First-principles data

With rVV10, we obtain for AsP5Te6 (Cm) an alloy formation enthalpy from the P-3m1 parent compounds AsTe and PTe of 0.149 meV per atom.